First-principles data

At the r2SCAN molecular dynamics level, the recoil ejection of S from the surface of initially clean Cu(110) with 8.4 S atoms added per nm² (kick along the outward normal to the S atom, which has 4 S-Cu bonds to the surface and is outermost, 0.72 nm² cell at 0 K, one trajectory after a recoil of 6.292 eV) shows a magnetic moment from the spin density inside the S's atomic spheres at a simulation time of 8.74 fs of 0.00 μB, a magnetic moment from the spin density inside the S's atomic spheres at a simulation time of 18.4 fs of 0.00 μB, a magnetic moment from the spin density inside the S's atomic spheres at a simulation time of 27.53 fs of 0.49 μB, a magnetic moment from the spin density inside the S's atomic spheres at a simulation time of 40.1 fs of 0.66 μB, a magnetic moment from the spin density inside the S's atomic spheres at a simulation time of 54.72 fs of 0.77 μB and a magnetic moment from the spin density inside the S's atomic spheres at a simulation time of 75.26 fs of 0.87 μB.